Calculated properties

formula & system & functional & remark & result \\
\hline
BuPO3H2 adsorbed on amorphous SiO2 with 2.1 OSiMe3 and 2.1 OH per nm² & coverage 0.69 per nm², intact & RPBE-D3//r2SCAN+rVV10 & not checked against measurements; one small patch, and a learned potential made the glass; the surface is metastable, as it has a lower form & adsorption energy E$_{ads}$ (negative = exothermic) -1.15 eV \\
HfCl$_4$ on clean α-Al$_2$O$_3$(1$\bar{1}$02) & coverage 0.82 per nm², intact & RPBE-D3//r2SCAN+rVV10 & not checked against measurements & adsorption energy E$_{ads}$ (negative = exothermic) -2.97 eV \\
SiMe3(OH) adsorbed on Ru(0001), with a full layer of H in fcc hollows & coverage 0.99 per nm², intact & vdW-DF2 & not checked against measurements & adsorption energy E$_{ads}$ (negative = exothermic) -0.37 eV \\
Ti(OMe)4 adsorbed on Si(111), with one H on each top Si atom & coverage 0.87 per nm², intact & RPBE-D3//r2SCAN+rVV10 & not checked against measurements; counts from the monomer, though the vapour can be largely dimers & adsorption energy E$_{ads}$ (negative = exothermic) -0.49 eV \\
SiMe3Cl adsorbed on fluorinated monoclinic HfO2(-111), with 18.3 F per nm² & coverage 0.76 per nm², intact & RPA+rSE@PBEsol//r2SCAN+rVV10 & not checked against measurements; the surface is metastable, as it has a lower form; a bond of the surface opens & adsorption energy E$_{ads}$ (negative = exothermic) -0.54 eV \\
F* on Mo(110) with 10.7 pre-adsorbed O* per nm² & 1.12 nm² cell & optB88-vdW//rev-vdW-DF2 & the same calculation in rev-vdW-DF2 missed its lab check on clean surfaces; the layer has a lower arrangement that the search missed & E$_{ads}$ (negative if bound) -4.98 eV; adsorption energy difference from the bare surface (positive if weaker) 0.20 eV \\